According to DD-PBE0 on HSE06 geometries, a complex of a B substitutional on Si and F in an interstitial position in 4H-silicon carbide (4H polytype, charge -1, spin 1/2, on the quasi-cubic site of Si, about C1 symmetry, nucleus: C with 4 Si at 1.83 to 1.90 Å, 2.57 Å from the atom with the most spin) (remark: this charge is never the stable one) has an A_iso(¹³C) of 33.2 MHz, an axial component b of the carbon-13 hyperfine tensor (A∥ = a + 2b) of 3.47 MHz and an integrated spin magnetization in the atom's Voronoi volume of 0.035 electrons.